DFT results

Formula	Case	Functional	Remark	Infrared band strength per cell for out-of-plane polarisation [km/mol]
α-cristobalite SiO2(101) surface with 4.9 single silanol groups per nm²	band of the Si-O stretch of O bonded to Hf and Si (mixed with the Hf-O stretch of O bonded to Hf and Si; one mode per cell) at the reacting site after the step O-HfI3* + H2S → O-HfI2(SH)* + HI (earlier: HfI4 binds at O-H and loses I as HI), 1.6 nm² surface cell	rev-vdW-DF2	not checked against measurements; the product may have lower forms	130